compound; space group; functional; result
TaSi3CGe3; No. 8; GFN1-xTB (tight binding); mean atomic volume 19.0 Å³/atom
SrCuNiAs2; No. 119; DFT (PBEsol); "unit-cell edge length a 4.134 Å; length of lattice vector c 10.33 Å; density 6.771 g/cm^3; mean nearest-neighbour distance 2.566 Å; shortest center-to-vertex distance in the Ni coordination polyhedron 2.402 Å; first-shell Ni bond distance (max.) 2.402 Å"